Calculated properties

At the DD-PBE0 on HSE06 geometries level, Be on Ga's site next to a vacancy of Ga in beta-Ga2O3 (C2/m) (charge -1, spin 1/2, on the Ga site with 4 O at a mean 1.84 Å and the Ga site with 6 O at a mean 2.00 Å, about C1 symmetry) (remark: this charge is never the stable one; the ground state is unsure) shows a net spin on all the Be atoms of 0.00 electrons, a net spin on all the Ga atoms of 0.00 electrons and a net spin on all the O atoms of 1.00 electrons.